DFT results

With r2SCAN+rVV10, we obtain for Ti at the CSL interface of Mo(110) with two graphene layers (lowest-energy site, 1.12 nm² per solute atom, 16:22 surface-cell supercell match, 6.2° in-plane twist, strain of -0.1% and -2.6% applied to graphene) (remark: an idealized interface, with no sites tried inside the graphene) a nearest C neighbor distance of the Ti solute of 2.42 Å, a nearest Mo neighbor distance of the Ti solute of 2.78 Å, a Bader charge of solute Ti of 1.19 e, a magnetic moment of the Ti solute (Hirshfeld) of 0.00 μB and a Ti solute Voronoi volume of 15.7 Å³. Calculations on SiH4* → SiH3* + H* on the Si-terminated tetragonal WSi2(112) surface with 4.8 CH3/nm² preadsorbed (1.24 nm² surface supercell) with optB88-vdW//rev-vdW-DF2 (remark: the same calculation in rev-vdW-DF2 missed its lab check on clean surfaces' barriers; the saddle is mainly another motion than the bond's breaking) yield an intrinsic activation energy of the surface step, from the adsorbed reactant of 0.81 eV, a reverse barrier referenced to the products adsorbed separately of 0.95 eV and a TS energy vs. gas-phase reactant of 0.57 eV. With DFT-r2SCAN, we obtain for a free-standing 2.85 nm thick (001) film of TaP (space group I41md) (20 atomic layers, unlike faces with the top one Ta-terminated, 300 K, current along the more conductive in-plane <100> axis, by projection on atomic spheres) (remark: magnetic here, unlike the bulk, perhaps spuriously; functionals differ widely on its moments) a relative surface-state contribution to the ballistic conductance (states with over 75% weight within 5 Å of the surface) of 48 %. Calculations on an O vacancy with added N near the interface of amorphous SiO2 on amorphous InGaZnO4 (5.6 Å into the amorphous SiO2 from interface 1) with TASK (remark: one site in one model; includes a wider rearrangement of the stack; an unsure charge correction; the same calculation in HSE06 missed its lab check) yield an E(+3/+2) − EV, with EV of amorphous InGaZnO4 of 0.46 eV.